Calculated properties

Pt2O2F3 in C2/c; r²SCAN; platinum 5d density of states at the Fermi energy per eV per platinum atom 0.44; oxygen 2p density of states at the Fermi energy per eV per oxygen atom 0.087; fluorine 2p density of states at the Fermi energy per eV per fluorine atom 0.071
intermetallic Sc3Zn4Ga2 in C2/m; r²SCAN; scandium 3d density of states at the Fermi energy per eV per scandium atom 0.93; zinc 3d density of states at the Fermi energy per eV per zinc atom 0.014; gallium 4s density of states at the Fermi energy per eV per gallium atom 0.008; gallium 4p density of states at the Fermi energy per eV per gallium atom 0.23
intermetallic Nb3Fe8Rh in P3m1; r²SCAN; niobium 4d density of states at the Fermi energy per eV per niobium atom 1.53; iron 3d density of states at the Fermi energy per eV per iron atom 0.75; rhodium 4d density of states at the Fermi energy per eV per rhodium atom 0.76
V2WB6 in P6/mmm; r²SCAN; vanadium 3d density of states at the Fermi energy per eV per vanadium atom 1.12; tungsten 5d density of states at the Fermi energy per eV per tungsten atom 0.57; boron 2p density of states at the Fermi energy per eV per boron atom 0.092
calcium scandium nickel phosphide (CaScNi2P2) in P-3m1; r²SCAN; calcium 3d density of states at the Fermi energy per eV per calcium atom 0.090; scandium 3d density of states at the Fermi energy per eV per scandium atom 0.26; nickel 3d density of states at the Fermi energy per eV per nickel atom 0.38; phosphorus 3p density of states at the Fermi energy per eV per phosphorus atom 0.21
intermetallic FeRuPtAl in F-43m; r²SCAN; iron 3d density of states at the Fermi energy per eV per iron atom 0.72; ruthenium 4d density of states at the Fermi energy per eV per ruthenium atom 0.19; platinum 5d density of states at the Fermi energy per eV per platinum atom 0.24; aluminum 3p density of states at the Fermi energy per eV per aluminum atom 0.13
rubidium lithium tin antimonide (RbLiSnSb2) in I-4m2; r2SCAN+rVV10; tin 5s density of states at the Fermi energy per eV per tin atom 0.00; tin 5p density of states at the Fermi energy per eV per tin atom 0.00; antimony 5s density of states at the Fermi energy per eV per antimony atom 0.00; antimony 5p density of states at the Fermi energy per eV per antimony atom 0.040
CaY2HfN4 in P2/m; r²SCAN; calcium 3d density of states at the Fermi energy per eV per calcium atom 0.002; yttrium 4d density of states at the Fermi energy per eV per yttrium atom 0.004; hafnium 5d density of states at the Fermi energy per eV per hafnium atom 0.006; nitrogen 2p density of states at the Fermi energy per eV per nitrogen atom 0.012
Sn2SbTe4 in Cmmm; r2SCAN+rVV10; tin 5s density of states at the Fermi energy per eV per tin atom 0.30; tin 5p density of states at the Fermi energy per eV per tin atom 0.17; antimony 5s density of states at the Fermi energy per eV per antimony atom 0.18; antimony 5p density of states at the Fermi energy per eV per antimony atom 0.055; tellurium 5s density of states at the Fermi energy per eV per tellurium atom 0.012; tellurium 5p density of states at the Fermi energy per eV per tellurium atom 0.62
intermetallic YPd4 in Imma; r²SCAN; yttrium 4d density of states at the Fermi energy per eV per yttrium atom 0.27; palladium 4d density of states at the Fermi energy per eV per palladium atom 0.45
CaTiPd6 in P4/mmm; r²SCAN; calcium 3d density of states at the Fermi energy per eV per calcium atom 0.23; titanium 3d density of states at the Fermi energy per eV per titanium atom 0.81; palladium 4d density of states at the Fermi energy per eV per palladium atom 0.46
RuZnGe4 in I4/mcm; r²SCAN; ruthenium 4d density of states at the Fermi energy per eV per ruthenium atom 0.19; zinc 3d density of states at the Fermi energy per eV per zinc atom 0.002; germanium 4s density of states at the Fermi energy per eV per germanium atom 0.039; germanium 4p density of states at the Fermi energy per eV per germanium atom 0.072